crystal  space group  case  functional  remark  result
first transition state in the aqueous cleavage of the Ge-Ge bond of Ge(OH)2-Ge on an edge of a ten-atom cage cut from germanium and capped with H, as on a (100) face (a cluster model of germanium) by OH⁻  -  3 further explicit waters, etchant at 1 mol/L, associative path; at this point: Ge-O forms  ωB97M-V/SMD//B3LYP-D4  -  Wiberg bond index (WBI) for the Ge-Ge bond to the departing group 0.91; central Ge atomic charge (IAO) 0.97 e; IAO atomic charge on the departing Ge atom 0.00 e; Wiberg bond index of the forming Ge–O bond 0.09
clean TiO2(110) surface of rutile  -  reaction H2O → OH* + H* (dissociative adsorption), surface cell area 1.15 nm²  r²SCAN+rVV10  sensitive to the slab's thickness  formed H-O bond length in the final state (FS) 0.96 Å; formed O-Ti bond length in the final state (FS) 1.81 Å
AlN(10-10), with one NH2 on each top Al and one H on each top N  -  band of the Al-N stretch of NH2 bonded to Al (the higher in wavenumber of 2 such; one mode per cell) at the reacting site before the step N-H* + HfCl4 → N-HfCl3* + HCl, 0.9 nm² cell  rev-vdW-DF2  less sure, as it couples to atoms that were held  harmonic normal-mode frequency 744 cm-1
fluorine-on-oxygen substitutional defect in amorphous indium-gallium-zinc oxide (In:Ga:Zn molar ratio of 1:3:2)  -  site: O, original bonds: O–Ga 1.87 Å, O–Ga 1.87 Å, O–Ga 1.88 Å  DFT-HSE06  a learned potential made the glass; not checked against measurements; one site in one model; one of its charges may have a lower form  (1+/1−) defect level below the bottom of the conduction band -0.69 eV
Zr(CH3NCH2)(N(CH3)2)2Cp adsorbed on Al-terminated D023-ZrAl3(110)  -  -  rev-vdW-DF2  -  nearest surface Al distance from adsorbate Zr 3.08 Å; nearest surface Al distance from adsorbate C 2.08 Å; nearest surface Al distance from adsorbate N 2.00 Å; length of the longest Zr-C bond within the adsorbed species 2.88 Å; length of the longest Zr-N bond within the adsorbed species 2.41 Å; length of the longest C-N bond within the adsorbed species 1.49 Å
bixbyite In2O3  Ia-3  Br on O's site, net spin 1 μB at charge +2 and 0 μB at charge +1  DFT-HSE06  the host also self-traps holes; from an extrapolated curve; such barriers missed their lab check, and real ones can be far lower  Marcus-theory energy barrier to hole capture, initial charge +1 0.12 eV
reaction Rh(CH2CHCHCH2)(Cp)* → Rh(CH2CHCCH2)(Cp)* + H* on Rh(111) precovered with 1.9 (Cp) per nm²  -  1.57 nm² surface supercell  optB88-vdW//rev-vdW-DF2  the same calculation in rev-vdW-DF2 missed its lab check on clean surfaces' barriers; DFT didn't follow the whole path; it binds differently on the clean surface  transition-state destabilization relative to the clean surface, both energies referenced to the gas (positive = less stable) 1.30 eV
N_Si–H complex near the Si(001)/HfO2 interface  -  1.8 Å beneath the top (001) surface of Si in contact with HfO2, interface 1  DFT-HSE06  one site in one model; its depth differs with its charge  net spin moment of the cell at charge 0 0.00 Bohr magnetons